DFT results

| compound | space group | case | method | result |
|---|---|---|---|---|
| orthorhombic CsCu$_{2}$Br$_{3}$ (cesium copper bromide) | Cmcm | - | DFT-PBE | d$_{max}$ from Cs to its first coordination shell 3.839 Å |
| monoclinic Cs$_{2}$PNO$_{6}$ | Pm | biaxial ε$_{∥}$ = +2%, (100) plane | DFT-PBEsol | d$_{max}$ from Cs to its first coordination shell 3.688 Å; lattice strain Δd/d$_{0}$ of the (100) planes -2.462 % |
| orthorhombic CsLuTi$_{2}$O$_{6}$ (cesium lutetium titanium oxide) | Amm2 | external pressure of 1.5 GPa | DFT (r2SCAN) | d$_{max}$ from Cs to its first coordination shell 3.077 Å; relative change in volume ΔV/V$_{0}$ -1.674 % |
| orthorhombic CsPbSnI$_{5}$ (cesium lead tin iodide) | Fmmm | - | DFT-PBE | d$_{max}$ from Cs to its first coordination shell 4.253 Å |